Simulation summary

* Nb<sub>2</sub>Mo<sub>4</sub>IrPt [Pm]: PBEsol DOS near E<sub>F</sub> (about ±0.2 eV) 1.115 states/eV per atom